Calculated properties

Task: estimate the hybrid DFT (HSE06) result for O vacancy with added S near the amorphous La2O3/amorphous SiO2 interface (1.8 Å into the a-La2O3 from interface 1) (remark: one site in one model; a metastable level; the glass itself may hold the carrier; the defect moves or rebonds away from this site; includes a wider rearrangement of the stack; an unsure charge correction; its depth differs with its charge; this method missed its lab check).
Answer: E_t − E_v (+3/+2), a-La2O3 0.88 eV